Computed values

formula  symmetry  case  method  remark  result
tetragonal Al₃Ti  I4/mmm, tetragonal  Ta diffusion via vacancies, on Al's site, paired with a vacancy of Al  r2SCAN meta-GGA  -  Q_B(Ta, TS) from Bader charge analysis -0.76 e; transition-state tantalum magnetic moment 0.0 μB; relaxation volume ΔV_rel at the transition state 2.0 Å³; nearest tantalum-aluminum distance at the transition state 2.74 Å; nearest tantalum-titanium distance at the transition state 2.79 Å
orthorhombic Si₂N₂O  Cmc2₁, orthorhombic  C atom occupying a N lattice site (CN), in its lowest form at each charge  DD-r²SCAN  not checked against measurements  ε(+1/0) − E_v 0.74 eV; shift per unit pressure of the (+1/0) defect level measured from the valence band edge, E_T − E_V 16 meV/GPa; linear pressure coefficient of E_CBM − ε(+1/0) 47 meV/GPa